Simulation summary

crystal; space group; method; E_form [eV per atom]
BiCo2GaS6; P21/m; DFT (r2SCAN); -0.5
Ca2Co3O8; P63mc, no. 186; r2SCAN+U; -1.6
Ti3Ir2CuGa2Al; Amm2; DFT (r2SCAN); -0.7
C14H12MnN2O4S; P-1, no. 2; r2SCAN+rVV10; -0.3
K3Ba3IrO8; R-3m, no. 166; DFT (r2SCAN); -1.9
InGeBr3; Cmcm, no. 63; r2SCAN+rVV10; -0.6
AuZnSn2; R3m, no. 160; DFT (r2SCAN); 0.0
ScCuIn; P-62m, no. 189; DFT (r2SCAN); -0.4